At the r²SCAN+rVV10 level, WSe3 (P-421m) (remark: doubtful: it includes the strain energy of another functional's geometry) shows an energy relative to the P4/mbm phase of 233.3 meV per atom.